First-principles data

Calculations on GeHfO<sub>3</sub> (#160) with rSCAN yield a conduction-band effective mass of 0.66 m₀.